First-principles data

formula; space group; method; remark; result
CrMo2Ir6Zn3; Cmmm; LAK; doubtful: it includes the strain energy of another functional's geometry; enthalpy of mixing ΔH_mix from the P4/mmm end members MoIr2Zn and CrIr2Zn 2.973 meV per atom
Ba5MgS6; C2/m; PBEsol; without LO-TO splitting; ω_max(Γ) 242 1/cm